compound, symmetry, system, method, remark, result, experiment
Sr2SnO4, P42/ncm, -, r2SCAN+rVV10, -, E_form -2.72 eV atom⁻¹, -
TaFeTe2, P3m1, -, HSEsol, -, computed electronic band gap 0.00 eV, -
stibnite antimony(III) sulfide, -, "Re_{Sb} (5-fold site), on 1 of 16 sublattice sites", DFT-r2SCAN, -, total spin magnetic moment of the cell 2 μB; largest local spin magnetic moment μ_spin 1.127 μB, -
Al₅Ru₆Mo, "Immm, no. 71", "(001) surface, 12.7-Å-thick slab", DFT (LDA), -, electronic density of states near the Fermi level (within about 0.2 eV) 0.655 states/eV per atom, -
Nb₂FeTe₃S₃, "Cm, no. 8", -, MACE-MPA-0 (machine-learned potential), doubtful: it includes the strain energy of another functional's geometry, ΔE_mix vs. C2/m FeNb₂S₆ and C2/m FeNb₂Te₆ -12.55 meV per atom, -
Ti2Nb4CN5, P1, -, DFT-r2SCAN, -, cell length a 4.366 Å; unit-cell parameter b 5.361 Å; unit-cell edge length c 6.186 Å, -
NbTe₄ (niobium tetratelluride), "C2/c, no. 15", "Ba_{Nb}, on 1 of 6 sublattice sites", DFT (LDA), doubtful: it includes the strain energy of another functional's geometry, substitutional energy -0.42 eV, -
Sn₃Mg₆Sr₂, "P6̄2m, no. 189", -, PET-MAD-S 1.6 (machine-learned potential), -, "second-order elastic constant C44 21.39 GPa; Poisson's ratio (Voigt–Reuss–Hill average) 0.228; speed of sound (longitudinal, polycrystalline) 4.214 km/s; polycrystalline transverse sound velocity 2.500 km/s; Θ_D (elastic) 270.8 K", -
Zn₄AuCa₅, "P4/mmm, no. 123", -, PET-MAD-S 1.6 (machine-learned potential), -, volume per atom 24.2 Å³ per atom, -
tetragonal perovskite cesium strontium chloride, -, "(100) surface, 7.8-Å-thick slab", BLYP, -, computed electronic band gap 5.05 eV, -
MgSbSe₂I, "C2/m, no. 12", "(100) surface, 13.2-Å-thick slab", GW (G0W0 from PBEsol), -, computed electronic band gap 1.94 eV, -
TiO2, Pnma, "(001) surface, 13.6 Å film", MACE-MPA-0 (machine-learned potential), doubtful, surface energy γ 0.84 J/m^2, "TiO2 (rutile, P42/mnm): mean surface energy 2.2 J/m² (anhydrous surface)"
AlBiAg₂S₄, "Pmn2₁, no. 31", "Pb_{Ag}, on 1 of 8 sublattice sites", WC, -, computed largest energy gap near the Fermi level 0.765 eV; computed E_LUMO − E_HOMO 0.000 eV, -
Au₂Pd₂₅Nb₉, "C2, no. 5", distant dopant pair, DFT-HSE06, -, electronic density of states near the Fermi level (within about 0.4 eV) 0.385 states/eV per atom, -
Mg2Cd2S3Te, R3m, "As substituting for Te, 1 in 4", DFT-r2SCAN, "doubtful: the moment doesn't fit the electron count, so bands are partly filled on this k-mesh", total spin magnetic moment of the cell 0.778 μB; largest local spin magnetic moment μ_spin 0.297 μB, -
Zn₂Cd₂Se₃Te, "R3m, no. 160", "(112̄0) surface, 10.5-Å-thick slab", DFT-HSE06, -, IP 5.98 eV, -
SrLaCo, Cmcm, "(001) surface, 9.8 Å film", DFT-r2SCAN, -, surface energy γ 0.52 J/m^2, -
Ti₂NbCr₃N₆, "P3m1, no. 156", "V_{Cr}[0] (site 2 of 3), 48-atom simulation cell", DFT-r2SCAN, -, electronic density of states near the Fermi level (within about 0.4 eV) 0.267 states/eV per atom; spin polarisation near the Fermi level -11.17 %; total spin magnetic moment of the cell 29.46 μB; largest local spin magnetic moment μ_spin 2.550 μB, -
ZnGa4GeN6, Cm, "Sn substituting for Ga (site 1 of 2), 1 in 12", DFT-PBEsol, -, substitutional energy 2.70 eV, -
In₃La₅, "I4/mcm, no. 140", "(101) surface, 8.3-Å-thick slab", DFT-PBEsol, -, electronic density of states near the Fermi level (within about 0.2 eV) 1.194 states/eV per atom, -
Rh3Al, I4/mmm, "Hg substituting for Al, 1 in 8", DFT-r2SCAN, -, electronic density of states near the Fermi level (within about 0.4 eV) 0.818 states/eV per atom, -
Pt₅Mg₂Sb, "Pbam, no. 55", "V_{Pt}[0] (site 2 of 3), 32-atom supercell, referenced to the pure elements", DFT-PBEsol, -, formation energy E_f 1.14 eV, -
In₄PdY₅, "P4/mmm, no. 123", -, PET-OMAD-S (machine-learned potential), without LO-TO splitting, highest Γ-point phonon frequency 162 cm^-1, -
tetragonal spinel GeCu₂O₄, -, "Cl_{O}, on 1 of 16 sublattice sites", DFT-PBEsol, doubtful: it relaxed to a cell whose proportions differ from the given one's by over 8%, substitutional energy 1.74 eV, -